Calculated properties

amorphous InGaZnO_x (In/Ga/Zn molar ratio 3/2/1), O atom (bonded to 2 In, 1 Ga and 1 Zn at 1.86 to 2.40 Å), defect-free, melt-quenched sample 4
functional: HSE06 on r2SCAN geometries
remark: such values missed their lab check; a learned potential made the glass
C_Q(¹⁷O): 3.72 MHz

a-GaZnO (Ga:Zn = 1:1), O atom (bonded to 2 Ga and 1 Zn at 1.84 to 1.97 Å) (the lower in coupling of 2 such), defect-free, melt-quenched sample 5
functional: r²SCAN
remark: such values missed their lab check; a learned potential made the glass
C_Q(¹⁷O): 4.88 MHz
asymmetry parameter η of the electric field gradient tensor: 0.13

amorphous InGaZnO_x (In/Ga/Zn molar ratio 1/4/1), O atom (bonded to 1 In and 2 Ga; 3.73 Å from the defect) at interstitial H (charge +1; as a hydroxyl; nearest metals Ga at 2.4 Å, Ga at 2.6 Å, In at 2.6 Å, Zn at 2.8 Å and In at 3.3 Å)
functional: r²SCAN
remark: such values missed their lab check; a learned potential made the glass; includes a lasting rearrangement of the glass
C_Q(¹⁷O): 5.83 MHz
asymmetry parameter η of the electric field gradient tensor: 0.30

amorphous In-Ga-Zn oxide (In:Ga:Zn = 2:3:1), O atom (bonded to 1 In, 2 Ga and 1 Zn at 1.87 to 2.31 Å), defect-free, quenched sample 5
functional: HSE06 on r2SCAN geometries
remark: such values missed their lab check; a learned potential made the glass
C_Q(¹⁷O): 3.07 MHz

amorphous In-Ga-Zn oxide (In:Ga:Zn = 1:3:6), O atom (bonded to 1 In, 2 Ga and 1 Zn; 2.86 Å from the defect) at interstitial H (charge -1; as a hydroxyl; nearest metals Ga at 2.5 Å, Zn at 2.7 Å, Ga at 2.8 Å, Zn at 2.9 Å and In at 2.9 Å)
functional: HSE06 on r2SCAN geometries
remark: such values missed their lab check; a learned potential made the glass; metals trap two of the electrons, and in HSE06 such forms are almost never as stable as charge +1; includes a lasting rearrangement of the glass
C_Q(¹⁷O): -1.48 MHz

a-GaZnO (Ga:Zn = 2:1), O atom (bonded to 3 Ga; 2.79 Å from the defect) at interstitial H (charge -1; as H on metal; nearest metals Ga at 1.6 Å, Ga at 2.5 Å, Ga at 2.9 Å, Ga at 3.0 Å and Ga at 3.2 Å)
functional: r²SCAN
remark: such values missed their lab check; a learned potential made the glass; usually not the lowest form at this charge
C_Q(¹⁷O): 5.87 MHz
asymmetry parameter η of the electric field gradient tensor: 0.11

amorphous In-Ga oxide (In:Ga = 1:2), O atom (bonded to 2 In and 2 Ga; 3.19 Å from the defect) at an O vacancy (charge +2; the missing O was bonded to 2 In and 1 Ga; nearest metals Ga at 2.2 Å, In at 2.5 Å, Ga at 2.5 Å, In at 2.9 Å and In at 3.5 Å)
functional: r²SCAN
remark: such values missed their lab check; a learned potential made the glass
C_Q(¹⁷O): -3.03 MHz
asymmetry parameter η of the electric field gradient tensor: 0.70

a-InGaO (In:Ga = 2:1), O atom (bonded to 1 In and 2 Ga; 2.73 Å from the defect) at an O vacancy holding one H (charge -1; as H on metal; the missing O was bonded to 1 In and 2 Ga; nearest metals In at 1.7 Å, Ga at 1.9 Å, Ga at 2.4 Å, In at 3.2 Å and Ga at 3.4 Å)
functional: r²SCAN
remark: such values missed their lab check; a learned potential made the glass; it may ionize in a larger cell; metals trap two of the electrons, and in HSE06 such forms are almost never as stable as charge +1; the sign means little, as η is near 1
C_Q(¹⁷O): 4.42 MHz
asymmetry parameter η of the electric field gradient tensor: 0.96

amorphous In-Ga oxide (In:Ga = 1:5), O atom (bonded to 3 Ga; 2.72 Å from the defect) at an O vacancy holding one H (charge +1; as H on metal; the missing O was bonded to 1 In and 2 Ga; nearest metals Ga at 1.7 Å, In at 2.2 Å, Ga at 2.8 Å, Ga at 3.0 Å and Ga at 3.3 Å)
functional: LAK on r2SCAN geometries
remark: such values missed their lab check; a learned potential made the glass; includes a lasting rearrangement of the glass
C_Q(¹⁷O): 5.16 MHz

amorphous InGaZnO_x (In/Ga/Zn molar ratio 3/1/1), O atom (bonded to 2 In and 1 Ga; to 3 In and 1 Ga without the defect; 3.05 Å from the defect) at an O vacancy holding one H (charge +1; as H on metal; the missing O was bonded to 1 In and 2 Ga; nearest metals Ga at 1.9 Å, Ga at 2.2 Å, In at 2.8 Å, In at 3.4 Å and In at 3.5 Å)
functional: HSE06 on r2SCAN geometries
remark: such values missed their lab check; a learned potential made the glass
C_Q(¹⁷O): 4.00 MHz

amorphous In-Zn oxide (In:Zn = 2:1), O atom (bonded to 4 In; 3.61 Å from the defect) at an O vacancy (charge +2; the missing O was bonded to 3 In and 1 Zn; nearest metals In at 2.3 Å, In at 2.5 Å, In at 2.6 Å, In at 2.8 Å and Zn at 2.9 Å)
functional: HSE06 on r2SCAN geometries
remark: such values missed their lab check; a learned potential made the glass; includes a lasting rearrangement of the glass
C_Q(¹⁷O): 2.21 MHz

a-GaZnO (Ga:Zn = 1:5), O atom (bonded to 1 Ga and 3 Zn at 1.86 to 2.15 Å), defect-free, melt-quenched sample 3
functional: HSE06 on r2SCAN geometries
remark: such values missed their lab check; a learned potential made the glass
C_Q(¹⁷O): 3.25 MHz

amorphous InGaZnO_x (In/Ga/Zn molar ratio 2/1/2), O atom (bonded to 1 In and 3 Zn; 3.29 Å from the defect) at an O vacancy holding one H (charge +1; as H on metal; the missing O was bonded to 1 In, 1 Ga and 1 Zn; nearest metals Ga at 1.9 Å, Zn at 2.2 Å, Zn at 2.7 Å, In at 3.0 Å and Ga at 3.7 Å)
functional: r²SCAN
remark: such values missed their lab check; a learned potential made the glass
C_Q(¹⁷O): -2.89 MHz
asymmetry parameter η of the electric field gradient tensor: 0.33

amorphous InGaZnO_x (In/Ga/Zn molar ratio 2/1/3), O atom (bonded to 2 In and 2 Zn; 3.63 Å from the defect) at an O vacancy holding two H (charge +2; as one H on metal and a hydroxyl; the missing O was bonded to 3 In and 1 Zn; nearest metals In at 2.0 Å, Zn at 2.3 Å, In at 2.4 Å, In at 2.8 Å and Zn at 2.8 Å)
functional: HSE06 on r2SCAN geometries
remark: such values missed their lab check; a learned potential made the glass
C_Q(¹⁷O): -2.58 MHz

amorphous InGaZnO_x (In/Ga/Zn molar ratio 5/1/6), O atom (bonded to 3 In and 1 Zn; 3.21 Å from the defect) at an O vacancy (charge +2; the missing O was bonded to 1 In and 3 Zn; nearest metals Zn at 2.2 Å, In at 2.3 Å, Zn at 2.3 Å, Zn at 2.9 Å and Zn at 3.7 Å)
functional: r²SCAN
remark: such values missed their lab check; a learned potential made the glass; includes a lasting rearrangement of the glass
C_Q(¹⁷O): -1.37 MHz
asymmetry parameter η of the electric field gradient tensor: 0.46

a-InZnO (In:Zn = 1:2), O atom (of a hydroxyl; neighbours In at 2.17 Å (which has 5 O), In at 2.33 Å (6 O), In at 2.34 Å (5 O); H at 0.970 Å; 0.97 Å from the defect) at interstitial H (charge +1; as a hydroxyl; nearest metals In at 2.5 Å, In at 2.5 Å, In at 2.6 Å, In at 2.7 Å and In at 3.5 Å)
functional: HSE06 on r2SCAN geometries
remark: such values missed their lab check; a learned potential made the glass; includes a lasting rearrangement of the glass
C_Q(¹⁷O): -5.19 MHz
asymmetry parameter η of the electric field gradient tensor: 0.29

a-InZnO (In:Zn = 1:5), O atom (bonded to 4 Zn; 2.23 Å from the defect) at an O vacancy holding one H (charge +1; as H on metal; the missing O was bonded to 4 Zn; nearest metals Zn at 1.9 Å, Zn at 2.0 Å, Zn at 2.1 Å, Zn at 3.1 Å and Zn at 3.1 Å)
functional: r²SCAN
remark: such values missed their lab check; a learned potential made the glass
C_Q(¹⁷O): -1.96 MHz
asymmetry parameter η of the electric field gradient tensor: 0.79

a-InGaZnO4 obtained at a quenching rate of 3 K ps⁻¹, O atom (bonded to 1 In, 2 Ga and 1 Zn; 2.99 Å from the defect) at an O vacancy with one H 2.9 Å away (charge -1; as H on metal; the missing O was bonded to 3 In; the metals nearest to the vacant site are In at 1.9 Å, In at 1.9 Å, In at 2.0 Å, Zn at 2.9 Å and Ga at 3.5 Å)
functional: r²SCAN
remark: such values missed their lab check; a learned potential made the glass; metals trap two of the electrons, and in HSE06 such forms are almost never as stable as charge +1; includes a lasting rearrangement of the glass
C_Q(¹⁷O): -2.21 MHz
asymmetry parameter η of the electric field gradient tensor: 0.41

amorphous InGaZnO_x (In/Ga/Zn molar ratio 1/2/1), O atom (bonded to 2 Ga and 1 Zn; 2.76 Å from the defect) at an O vacancy holding one H (charge -1; as H on metal; the missing O was bonded to 1 In, 1 Ga and 1 Zn; nearest metals In at 1.6 Å, Zn at 1.9 Å, Ga at 2.1 Å, Ga at 3.1 Å and Ga at 3.3 Å)
functional: HSE06 on r2SCAN geometries
remark: such values missed their lab check; a learned potential made the glass; it may ionize in a larger cell; metals trap two of the electrons, and in HSE06 such forms are almost never as stable as charge +1; includes a lasting rearrangement of the glass
C_Q(¹⁷O): 4.91 MHz

amorphous InGaZnO_x (In/Ga/Zn molar ratio 1/1/2), O atom (bonded to 1 In, 1 Ga and 2 Zn; 3.26 Å from the defect) at interstitial H (charge +1; as a hydroxyl; nearest metals Zn at 2.4 Å, Zn at 2.6 Å, Zn at 2.8 Å, Ga at 2.9 Å and In at 3.0 Å)
functional: LAK on r2SCAN geometries
remark: such values missed their lab check; a learned potential made the glass; includes a lasting rearrangement of the glass
C_Q(¹⁷O): 2.94 MHz

a-InGaO (In:Ga = 3:1), O atom (bonded to 2 In and 2 Ga; 2.92 Å from the defect) at an O vacancy (charge 0; the missing O was bonded to 3 In; nearest metals In at 1.6 Å, In at 2.2 Å, In at 2.6 Å, In at 2.8 Å and Ga at 3.0 Å)
functional: LAK on r2SCAN geometries
remark: such values missed their lab check; a learned potential made the glass
C_Q(¹⁷O): 3.18 MHz

a-GaZnO (Ga:Zn = 5:1), O atom (bonded to 3 Ga; 2.76 Å from the defect) (the lower in coupling of 2 such) at an O vacancy holding one H (charge -1; as H on metal; the missing O was bonded to 3 Ga; nearest metals Ga at 1.6 Å, Ga at 2.1 Å, Ga at 2.2 Å, Zn at 3.2 Å and Ga at 3.6 Å)
functional: LAK on r2SCAN geometries
remark: such values missed their lab check; a learned potential made the glass; metals trap two of the electrons
C_Q(¹⁷O): 5.41 MHz

a-InZnO (In:Zn = 5:1), O atom (bonded to 2 In and 1 Zn; 3.44 Å from the defect) at interstitial H (charge -1; as a hydroxyl; nearest metals Zn at 2.2 Å, In at 2.4 Å, In at 2.5 Å, In at 2.7 Å and In at 3.1 Å)
functional: r²SCAN
remark: such values missed their lab check; a learned potential made the glass; the structure isn't a minimum in HSE06; it may ionize in a larger cell; metals trap two of the electrons, and in HSE06 such forms are almost never as stable as charge +1; includes a lasting rearrangement of the glass
C_Q(¹⁷O): 5.42 MHz
asymmetry parameter η of the electric field gradient tensor: 0.25